[TM] Au1 Ga2 Mn1 Rh2 Ti2 (space group P4̄m2): N(E) within ~0.4 eV of E_F = 0.440 states/eV per atom
[r2SCAN meta-GGA] Ag12 Au3 In1 (space group Fmm2): N(E) within ~0.4 eV of E_F = 0.257 states/eV per atom, energy of mixing ΔE_mix (reference states: Ag₃In and Ag₃Au, both in space group Pmmn) = 0.559 meV/atom
[HSE12s] Co7 Ge6 Hf4 (space group Im3̄m), In-for-Hf substitution, 1 out of 8: N(E) within ~0.4 eV of E_F = 0.413 states/eV per atom
[r2SCAN+SOC] Au7 Ca1 (space group Fm3̄m): N(E) within ~0.4 eV of E_F = 0.329 states/eV per atom
[DFT (PBEsol)] Au1 In3 Sr1 (space group Fmm2): N(E) within ~0.4 eV of E_F = 0.395 states/eV per atom
[HSE06 hybrid DFT] Ca3 N8 Nb3 Ta1 (space group R3̄m): N(E) within ~0.4 eV of E_F = 0.201 states/eV per atom, Voigt–Reuss–Hill shear modulus = 137.3 GPa, Young's modulus (Voigt–Reuss–Hill average) = 331.4 GPa, elastic stiffness c11 = 433.9 GPa, elastic stiffness c12 = 100.1 GPa, elastic stiffness c13 = 76.40 GPa
[MS-PBEl] TaNb5Cd4 (space group Cmmm): N(E) within ~0.4 eV of E_F = 0.624 states/eV per atom
[DFT (PBEsol)] C4 Ge3 Si7 (space group P1), P-for-C substitution (site 1 of 4), 1 out of 8: N(E) within ~0.4 eV of E_F = 0.190 states/eV per atom
[DFT-LDA] Co1 Pd1 (space group P3m1), Ir-for-Co substitution (site 3 of 3), Ir doping level: 8.33%: N(E) within ~0.4 eV of E_F = 1.206 states/eV per atom, spin polarization P close to the Fermi level = -48.09 %, net spin magnetization integrated over the cell = 24.17 μB, largest single-site spin moment (m_max) = 1.910 μB
[r2SCAN meta-GGA] Ag1 Mg1 Sr2 (space group Fm3̄m), La-for-Sr substitution, 1 out of 16: N(E) within ~0.4 eV of E_F = 0.792 states/eV per atom
[DFT (PBEsol)] La3 Pt8 Zn1 (space group Cm): N(E) within ~0.4 eV of E_F = 0.469 states/eV per atom
[r2SCAN meta-GGA] ScTiCo2 (space group Fm-3m) (remark: doubtful): N(E) within ~0.4 eV of E_F = 0.394 states/eV per atom, spin polarization P close to the Fermi level = 56.27 %, largest single-site spin moment (m_max) = 1.268 μB
[LDA+SOC] Co1 Cu1 (space group P3m1), Ni-for-Cu substitution (site 4 of 4), Ni doping level: 25%: N(E) within ~0.4 eV of E_F = 0.970 states/eV per atom, net spin magnetization integrated over the cell = 6.175 μB, largest single-site spin moment (m_max) = 1.578 μB, magnitude of the largest atomic orbital magnetic moment = 0.075 μB
[r2SCAN+SOC] Mo8 Pt3 W1 (space group P2/m), neutral Pt on the Mo site (site 4 of 5), supercell size: 24 atoms: N(E) within ~0.4 eV of E_F = 0.762 states/eV per atom
[mBEEF] CrV2S4 (space group P-1) (remark: doubtful): N(E) within ~0.4 eV of E_F = 0.194 states/eV per atom, largest single-site spin moment (m_max) = 2.786 μB
[BEEF-vdW] Y3IrPtAgIn3 (space group P3), Fe substituting for Pt, 1 in 6: N(E) within ~0.4 eV of E_F = 0.625 states/eV per atom, net spin magnetization integrated over the cell = 0.012 μB, largest single-site spin moment (m_max) = 0.004 μB
[HISS] As1 S2 Y3 (space group Immm): N(E) within ~0.4 eV of E_F = 0.314 states/eV per atom
[rVV10] A15 Cr₃Si, Mg-for-Si substitution, 1 out of 8: N(E) within ~0.4 eV of E_F = 0.693 states/eV per atom
[HSE03] Ga2 In1 Mg9 (space group P4/mmm): N(E) within ~0.4 eV of E_F = 0.361 states/eV per atom
[r2SCAN+SOC] WMo5N6 (space group R32), neutral Mo vacancy (site 1 of 3), 48-atom cell: N(E) within ~0.4 eV of E_F = 0.493 states/eV per atom
[r2SCAN meta-GGA] ZrTi2C3 (space group I4/mmm), Si substituting for C (next to 2 Ti and 4 Zr), 1 in 15: N(E) within ~0.4 eV of E_F = 0.154 states/eV per atom
[MVS] Au1 Bi1 Ni1 (space group F4̄3m), Al-for-Ni substitution, 1 out of 8 (remark: doubtful): N(E) within ~0.4 eV of E_F = 0.495 states/eV per atom
[r2SCAN meta-GGA] S7 Se1 Sn2 W2 (space group Cm), neutral S vacancy defect (site 5 of 5), supercell size: 36 atoms: N(E) within ~0.4 eV of E_F = 0.257 states/eV per atom
[DFT (PBEsol)] Cr3Ni5 (space group Cmmm), Co substituting for Ni (site 1 of 3), 1 in 20 (remark: doubtful): N(E) within ~0.4 eV of E_F = 1.230 states/eV per atom, spin polarization P close to the Fermi level = 33.61 %, net spin magnetization integrated over the cell = 6.374 μB, largest single-site spin moment (m_max) = 1.573 μB